DFT results

According to transition-state theory on r2SCAN+rVV10 (no better than guessing on published processes), the initial uptake of bis(tert-butylimido)bis(dimethylamido)molybdenum after the inhibitor aniline (100 Pa; a full layer wherever it stays) on clean TiN(100) vs. a-SiO2 with 4.1 OH/nm² (10 Pa precursor partial pressure) (remark: this method missed its lab check on sticking probabilities; first steps on ideal surfaces, not a film's selectivity; one patch of a glass that a learned potential made; the slab has a lower form; this approach missed its lab check on selectivity; uptake on SiO2 may be too high; uptake on TiN(100) may be too low) has a lg of the uptake rate on TiN(100) relative to that on SiO2, at 150 °C of -68.8, a lg of the uptake rate on TiN(100) relative to that on SiO2, at 250 °C of -57.8 and a lg of the uptake rate on TiN(100) relative to that on SiO2, at 350 °C of -50.3.
According to harmonic transition-state theory on RPBE//rev-vdW-DF2, the reaction cyclo[CH2CH2CHCHCH]* → CpH* + H* on Si-terminated TiSi(210) (axes b < c < a) has a decadic logarithm of the forward rate coefficient in s⁻¹ at 200 °C of 4.1, a decadic logarithm of the forward rate coefficient in s⁻¹ at 300 °C of 5.6, a decadic logarithm of the forward rate coefficient in s⁻¹ at 400 °C of 6.7 and a log10 of the site-normalized backward rate constant in s⁻¹ at unit coverages, 300 °C of 9.2.
At the RPBE on rescaled r2SCAN geometries level, O trapped at a vacancy in Rh in Fm-3m (remark: not checked against measurements) shows a base-10 logarithm of the number of vacancies per host atom needed to bind half of the oxygen atoms at 100 °C of -21.6, a base-10 logarithm of the number of vacancies per host atom needed to bind half of the oxygen atoms at 400 °C of -12.4 and a base-10 logarithm of the number of vacancies per host atom needed to bind half of the oxygen atoms at 800 °C of -8.2.
According to r2SCAN+rVV10, a lone aluminum adatom on the graphene surface has a minimum adatom–C distance at the TS of the lowest-barrier hop of 2.30 Å, a perpendicular height at the transition state for the most favourable hop, referenced to the clean surface's highest atom of 2.16 Å, a Bader charge at the transition state for the most favourable hop of 0.83 e and a size of the adatom's Hirshfeld spin moment at the activated state of the easiest hop of 0.00 μB.
At the HSE06 on r2SCAN geometries level, an O atom (bonded to 1 In, 1 Ga and 2 Zn; 2.96 Å from the defect) at interstitial H (charge -1; as H on metal; nearest metals Zn at 1.7 Å, Zn at 1.7 Å, In at 2.5 Å, Ga at 3.0 Å and Zn at 3.2 Å) in amorphous In-Ga-Zn oxide (In:Ga:Zn = 2:1:1) (remark: such values missed their lab check; a learned potential made the glass; usually not the lowest form at this charge) shows a NQCC C_Q for ¹⁷O of 3.52 MHz.
At the HSE06 on r2SCAN geometries level, an O atom (bonded to 3 In and 1 Zn; 3.36 Å from the defect) at interstitial H (charge +1; as a hydroxyl; nearest metals In at 2.7 Å, In at 2.7 Å, In at 2.8 Å, In at 3.0 Å and In at 3.1 Å) in a-InGaZnO (In:Ga:Zn = 4:1:1) (remark: such values missed their lab check; a learned potential made the glass; the structure isn't a minimum in HSE06; includes a lasting rearrangement of the glass) shows a NQCC C_Q for ¹⁷O of -1.19 MHz.
According to ωB97M-V/SMD//B3LYP-D4, the fourth intermediate in the aqueous cleavage of the Si-O bond of Si(OH)3-OAl(OH)3⁻ (a cluster model of a silicate of Al) by HF with H3O⁺ (3 further explicit waters, etchant at 1 mol/L, its parts already together, associative path; at this point: adduct) has a Wiberg bond order between the central Si and the leaving O of 0.43, a charge of the central Si in Knizia's intrinsic atomic orbital scheme of 1.92 e, an IAO charge on the leaving O of -0.89 e and a WBI(Si–F, new bond) of 0.50.
At the r²SCAN level, an In atom (bonded to 6 O; 3.20 Å from the defect) at interstitial H (charge +1; as a hydroxyl; nearest metals In at 2.6 Å, Ga at 2.6 Å, In at 2.7 Å, Ga at 2.7 Å and Ga at 3.0 Å) in a-InGaZnO (In:Ga:Zn = 2:2:1) (remark: such values missed their lab check, which had only other elements; a learned potential made the glass) shows a ¹¹⁵In NMR quadrupolar coupling parameter C_Q of 115 MHz and an electric-field-gradient (EFG) asymmetry η of 0.72.